Compound; Space group; Functional; Result
ZnNiGe; F-43m; r2SCAN; "unscreened Drude plasma frequency ħω_p 8.15 eV; lowest plasmon energy ħω_pl 16.33 eV; plasmonic figure of merit −ε′/ε″ at 633 nm 0.58; total solar absorptance of an opaque surface 28 %; visible light transmittance of a 10 nm film 40 %; average interband dielectric loss factor ε″ over the 800–2500 nm band 14"
Ir5Hf4Mg; P4/mmm; r2SCAN; "unscreened Drude plasma frequency ħω_p 5.39 eV; minimum unscreened plasma energy over polarizations 1.38 eV; lowest plasmon energy ħω_pl 16.12 eV; plasmonic figure of merit −ε′/ε″ at 633 nm 0.11; total solar absorptance of an opaque surface 41 %; visible light transmittance of a 10 nm film 35 %"
InNi4Mg; F-43m; r2SCAN; "unscreened Drude plasma frequency ħω_p 4.50 eV; lowest plasmon energy ħω_pl 12.24 eV; plasmonic figure of merit −ε′/ε″ at 633 nm 0.81; total solar absorptance of an opaque surface 33 %; visible light transmittance of a 10 nm film 31 %; average interband dielectric loss factor ε″ over the 800–2500 nm band 43"
Sc2Si; P-62m; r2SCAN; "unscreened Drude plasma frequency ħω_p 1.95 eV; minimum unscreened plasma energy over polarizations 1.36 eV; lowest plasmon energy ħω_pl 15.22 eV; total solar absorptance of an opaque surface 53 %; visible light transmittance of a 10 nm film 25 %; width of the energy range where the principal components of Re ε differ in sign 0.00 eV"
Hf5Sb; C2/m; r2SCAN; "unscreened Drude plasma frequency ħω_p 2.82 eV; minimum unscreened plasma energy over polarizations 2.60 eV; lowest plasmon energy ħω_pl 17.13 eV; total solar absorptance of an opaque surface 44 %; visible light transmittance of a 10 nm film 25 %; width of the energy range where the principal components of Re ε differ in sign 0.00 eV"
Ti2AuSi2; P4/mbm; r2SCAN; "unscreened Drude plasma frequency ħω_p 2.73 eV; minimum unscreened plasma energy over polarizations 2.49 eV; lowest plasmon energy ħω_pl 17.92 eV; total solar absorptance of an opaque surface 48 %; visible light transmittance of a 10 nm film 26 %; width of the energy range where the principal components of Re ε differ in sign 0.00 eV"
Au6Hf2Mg; C2/m; r2SCAN; "unscreened Drude plasma frequency ħω_p 3.96 eV; minimum unscreened plasma energy over polarizations 3.24 eV; lowest plasmon energy ħω_pl 11.49 eV; total solar absorptance of an opaque surface 47 %; visible light transmittance of a 10 nm film 26 %; width of the energy range where the principal components of Re ε differ in sign 0.00 eV"
Ti3Si; P63/mmc; r2SCAN; "unscreened Drude plasma frequency ħω_p 2.86 eV; minimum unscreened plasma energy over polarizations 2.51 eV; lowest plasmon energy ħω_pl 17.18 eV; total solar absorptance of an opaque surface 41 %; visible light transmittance of a 10 nm film 19 %; width of the energy range where the principal components of Re ε differ in sign 0.00 eV"
SnCuPtNi; F-43m; r2SCAN; "unscreened Drude plasma frequency ħω_p 7.01 eV; lowest plasmon energy ħω_pl 13.29 eV; plasmonic figure of merit −ε′/ε″ at 633 nm 0.15; total solar absorptance of an opaque surface 37 %; visible light transmittance of a 10 nm film 36 %; average interband dielectric loss factor ε″ over the 800–2500 nm band 8.5"
Cu3SiSe4; I-42m; r2SCAN; "unscreened Drude plasma frequency ħω_p 2.75 eV; minimum unscreened plasma energy over polarizations 2.68 eV; lowest plasmon energy ħω_pl 1.33 eV; transparency bandwidth above the plasmon resonance 0.00 eV; total solar absorptance of an opaque surface 70 %; visible light transmittance of a 10 nm film 78 %"
ScPd3Ga3; R-3; r2SCAN; "unscreened Drude plasma frequency ħω_p 2.99 eV; minimum unscreened plasma energy over polarizations 2.91 eV; lowest plasmon energy ħω_pl 12.15 eV; plasmonic figure of merit −ε′/ε″ at 633 nm 0.07; total solar absorptance of an opaque surface 41 %; visible light transmittance of a 10 nm film 19 %"
Zn4AuPd3; P4/mmm; r2SCAN; "unscreened Drude plasma frequency ħω_p 6.95 eV; minimum unscreened plasma energy over polarizations 6.52 eV; plasmonic figure of merit −ε′/ε″ at 633 nm 1.6; total solar absorptance of an opaque surface 25 %; visible light transmittance of a 10 nm film 46 %; width of the energy range where the principal components of Re ε differ in sign 0.00 eV"
AgPrAs2; Pnma; r2SCAN; "unscreened Drude plasma frequency ħω_p 2.26 eV; minimum unscreened plasma energy over polarizations 0.73 eV; lowest plasmon energy ħω_pl 14.18 eV; total solar absorptance of an opaque surface 54 %; visible light transmittance of a 10 nm film 26 %; width of the energy range where the principal components of Re ε differ in sign 0.10 eV"
Na2AuZn3; R-3m; r2SCAN; "unscreened Drude plasma frequency ħω_p 6.59 eV; lowest plasmon energy ħω_pl 9.45 eV; plasmonic figure of merit −ε′/ε″ at 633 nm 1.5; total solar absorptance of an opaque surface 20 %; visible light transmittance of a 10 nm film 28 %; width of the energy range where the principal components of Re ε differ in sign 0.00 eV"
RhMoTaTi; F-43m; r2SCAN; "unscreened Drude plasma frequency ħω_p 3.93 eV; lowest plasmon energy ħω_pl 10.58 eV; total solar absorptance of an opaque surface 38 %; visible light transmittance of a 10 nm film 8 %; average interband dielectric loss factor ε″ over the 800–2500 nm band 40"
CsCl-type LiAu; Pm-3m; r2SCAN; "unscreened Drude plasma frequency ħω_p 7.68 eV; lowest plasmon energy ħω_pl 7.79 eV; plasmonic figure of merit −ε′/ε″ at 633 nm 1.6; total solar absorptance of an opaque surface 20 %; visible light transmittance of a 10 nm film 27 %; average interband dielectric loss factor ε″ over the 800–2500 nm band 27"